Simulation summary

Ge2SbGaTe5 (P3m1) / rVV10 (remark: doubtful) / N(EF) 0.344 states/eV per atom